Simulation summary

When NaGaCl3Br in Cm (-1.2% [010] uniaxial strain) is calculated with GW (G0W0@HSE06), the calculated minimum direct energy gap is 7.259 eV.

We ran rev-vdW-DF2 on FeCuSe3 in R-3 and found that its near-Fermi-level density of states (DOS, window half-width ≈ 0.2 eV) is 0.899 states/eV per atom and its highest spin moment of any atom is 0.803 μ_B.

We ran HSE06 on ZrIr2Au in P4/mmm (-2% [001] uniaxial strain) and found that its near-Fermi-level density of states (DOS, window half-width ≈ 0.2 eV) is 0.531 states/eV per atom and its average Fermi velocity is 5.094 10⁵ m/s.

When Ga4Al3P3As4 in Imm2 is calculated with PBEsol, the cell volume per atom is 21.7 Å³ per atom.

When CoPtSi2 in Pmc21 is calculated with PBEsol, the calculated bandgap energy is 0.00 eV.

When RaBi2O6 in P-31m (fixed RaSb2O6 cell) is calculated with HSE06+BSE, the binding energy E_bind of the lowest momentum-direct exciton is 0.590 eV and the n at 589 nm including e–h interaction is 2.109.

We ran HSE06 on Hf6NO in R-3 (under 6 GPa) and found that its calculated bandgap energy is 0.00 eV.

When Sr2InBi5 in Cmmm is calculated with r2SCAN, the cell volume per atom is 31.7 Å³ per atom.

When ZrTi3Co2Si2 in Pm (on the lattice of ZrTi3Co2Ge2) is calculated with r2SCAN, the reflectivity at 589 nm is 55.95 %, the n at 589 nm is 3.381, the 589 nm extinction coefficient is 3.392, the n at 193 nm is 1.644 and the 193 nm extinction coefficient is 2.022.

We ran r2SCAN+rVV10 on CrMo2O8 in P-3m1 (fixed WMo2O8 cell) and found that its net magnetization is 0.18 μ_B/atom.

When 15R-SiC in R3m is calculated with GFN1-xTB (tight binding), the m_e* is 0.55 mₑ. In the lab, it shows an electron mass of 1 m_e (15R).

When Li8Pb in I4/mmm is calculated with PBEsol, the heat of formation is -0.15 eV per atom.

When Zr4GaCdC2 in P-6m2 is calculated with SevenNet-l3i5 (machine-learned potential), the heat of formation is -0.67 eV per atom.

When LaMnSbO6 in P312 is calculated with PBEsol, the bulk elastic modulus is 149 GPa.

When wurtzite magnesium selenide in P63mc (-0.75% [1-100] uniaxial strain) is calculated with PBEsol, the low-frequency dielectric constant is 7.3.

We ran optPBE-vdW on BaLa2O2 in I4/mmm (+1% (110) biaxial strain) and found that its near-Fermi-level density of states (DOS, window half-width ≈ 0.2 eV) is 1.054 states/eV per atom, its E_strain is 1.027 meV atom⁻¹ and its avg. in-plane stress (+ = tension) is 0.575 GPa.